Calculated properties

At the PBE0-D3(BJ)//ωB97X-D3(BJ) level, gaseous Ru(CO)(PMe3) (name: carbonyl(trimethylphosphine)ruthenium) (remark: not checked against measurements) shows a vertical electron detachment energy of the anion of 0.87 eV.
According to PBE0-D3(BJ)//ωB97X-D3(BJ), gaseous ZrH (name: zirconium monohydride) (remark: not checked against measurements) has a vertical electron detachment energy of the anion of 0.64 eV.
At the PBE0-D3(BJ)//ωB97X-D3(BJ) level, gaseous Hacnac (name: 4-methylamino-3-penten-2-one) (remark: not checked against measurements; more diffuse functions might bind the anion more; the ion is at best metastable) shows a vertical electron detachment energy of the anion of 0.16 eV.
According to B2GP-PLYP-D3(BJ)//ωB97X-D3(BJ), gaseous HfF2 (name: hafnium difluoride) (remark: not checked against measurements) has a vertical electron detachment energy of the anion of 1.09 eV.
At the ωB97M-V//ωB97X-D3(BJ) level, gaseous Pt(OH)2 (name: dihydroxoplatinum) (remark: not checked against measurements) shows a vertical electron detachment energy of the anion of 2.63 eV.
At the B2GP-PLYP-D3(BJ)//ωB97X-D3(BJ) level, gaseous CHFClI (name: chlorofluoroiodomethane) (remark: not checked against measurements; not a one-electron transition, so may not be a spectrum's first strong band) shows an anion VDE (anion is a weakly bound complex of fragments) of 3.36 eV.
According to ωB97M-V//ωB97X-D3(BJ), gaseous W(OMe) (name: methoxotungsten) (remark: not checked against measurements) has a vertical electron detachment energy of the anion of 1.19 eV.
According to ωB97M-V//ωB97X-D3(BJ), gaseous HfF4(OMe2) (name: (dimethyl ether)tetrafluorohafnium) (remark: not checked against measurements; the ion is at best metastable) has a vertical electron detachment energy of the anion of 1.60 eV.
At the CCSD(T)//ωB97X-D3(BJ) level, gaseous C6H5Br (name: bromobenzene) (remark: not checked against measurements; spin-contaminated) shows a vertical electron detachment energy of the anion of 2.25 eV.
According to PBE0-D3(BJ)//ωB97X-D3(BJ), gaseous Fe(CO)4 (name: tetracarbonyliron) (remark: not checked against measurements) has a vertical electron detachment energy of the anion of 2.84 eV.
According to CCSD(T)//ωB97X-D3(BJ), gaseous CrOCl (name: chlorooxochromium) (remark: not checked against measurements; spin-contaminated) has a vertical electron detachment energy of the anion of 2.13 eV.
At the ωB97M-V//ωB97X-D3(BJ) level, gaseous HfF4(NMe3) (name: tetrafluoro(trimethylamine)hafnium) (remark: not checked against measurements; the ion is at best metastable) shows a vertical electron detachment energy of the anion of 1.35 eV.
At the PBE0-D3(BJ)//ωB97X-D3(BJ) level, gaseous HfCl(NH2) (name: amidochlorohafnium) (remark: not checked against measurements) shows a vertical electron detachment energy of the anion of 0.88 eV.
At the ωB97M-V//ωB97X-D3(BJ) level, gaseous SOBr2 (name: thionyl bromide) (remark: not checked against measurements; an electronic state is unsure) shows a vertical electron detachment energy of the anion of 4.62 eV.
According to ωB97M-V//ωB97X-D3(BJ), gaseous pyridazine (remark: not checked against measurements; more diffuse functions might bind the anion more; the ion is at best metastable) has a vertical electron detachment energy of the anion of 0.03 eV.
According to r2SCAN-D4//ωB97X-D3(BJ), gaseous IrCp(PF3) (name: (cyclopentadienyl)(trifluorophosphine)iridium) (remark: not checked against measurements) has a vertical electron detachment energy of the anion of 2.06 eV.
At the PBE0-D3(BJ)//ωB97X-D3(BJ) level, gaseous 1-C4F8 (name: octafluoro-1-butene) (remark: not checked against measurements) shows a vertical electron detachment energy of the anion of 2.21 eV.
According to B2GP-PLYP-D3(BJ)//ωB97X-D3(BJ), gaseous AlCl3(thf) (name: trichloro(tetrahydrofuran)aluminium) (remark: not checked against measurements; the ion is at best metastable) has an anion VDE (anion is a weakly bound complex of fragments) of 2.83 eV.
According to B2GP-PLYP-D3(BJ)//ωB97X-D3(BJ), gaseous ZrEtCl (name: chloro(ethyl)zirconium) (remark: not checked against measurements; spin-contaminated) has a vertical electron detachment energy of the anion of 0.87 eV.
At the PBE0-D3(BJ)//ωB97X-D3(BJ) level, gaseous SiF4 (name: silicon tetrafluoride) (remark: not checked against measurements; the ion is at best metastable) shows a vertical electron detachment energy of the anion of 2.36 eV.
At the B2GP-PLYP-D3(BJ)//ωB97X-D3(BJ) level, gaseous BH(NH3) (name: amminehydridoboron) (remark: not checked against measurements; the ion is at best metastable) shows an anion VDE (anion is a weakly bound complex of fragments) of 0.44 eV.
At the B2GP-PLYP-D3(BJ)//ωB97X-D3(BJ) level, gaseous CoCl2(OH) (name: dichloro(hydroxo)cobalt) (remark: not checked against measurements; not a one-electron transition, so may not be a spectrum's first strong band) shows a vertical electron detachment energy of the anion of 4.44 eV.
According to B2GP-PLYP-D3(BJ)//ωB97X-D3(BJ), gaseous BCl(PH3) (name: chloro(phosphine)boron) (remark: not checked against measurements) has a vertical detachment energy (VDE) of the structurally rearranged anion of 0.73 eV.
According to ωB97M-V//ωB97X-D3(BJ), gaseous CHFClBr (name: bromochlorofluoromethane) (remark: not checked against measurements; spin-contaminated; not a one-electron transition, so may not be a spectrum's first strong band) has an anion VDE (anion is a weakly bound complex of fragments) of 3.74 eV.